Calculated properties

| crystal | system | method | remark | In 1s XPS binding energy shift (initial-state approximation) referenced to the mean of all In sites in the defect-free film [eV] | defect-induced initial-state shift in the In 1s binding energy of the same atom [eV] |
|---|---|---|---|---|---|
| melt-quenched amorphous InGaZnO4 (quench rate 270 K/ps) | In atom (bonded to 5 O; 3.11 Å from the defect) at interstitial H (charge +1; as a hydroxyl; nearest metals Zn at 2.5 Å, In at 2.8 Å, In at 2.8 Å, Ga at 3.0 Å and In at 3.1 Å) | r2SCAN | not checked against measurements; a learned potential made the glass; without the cell's charged background, about 0.2 eV higher per unit of positive charge; with the core hole its sign may differ | -0.07 | 0.04 |